Simulation summary

Crystal  Space group  Case  Theory  Result
TiTa2NbO8  C222  -  PBEsol+DMFT  largest lasting moment of a d shell in the paramagnet 0.369 μB; largest instantaneous moment of a d shell 1.522 μB; mass enhancement of the quasiparticles 1.213
Co7Rh  P-6m2  -1.2% (11-20) biaxial strain  PBEsol+DMFT  largest lasting moment of a d shell in the paramagnet 0.827 μB; largest instantaneous moment of a d shell 1.636 μB; mass enhancement of the quasiparticles 2.099
MnP-type NiSi  Pnma  +6.75% shear strain between [001] and [010]  PBEsol+DMFT  largest lasting moment of a d shell in the paramagnet 0.000 μB; largest instantaneous moment of a d shell 0.973 μB; mass enhancement of the quasiparticles 1.110
Rh2CoFe5  I4/mmm  -1.5% (001) biaxial strain  PBEsol+DMFT  largest lasting moment of a d shell in the paramagnet 2.457 μB; largest instantaneous moment of a d shell 2.714 μB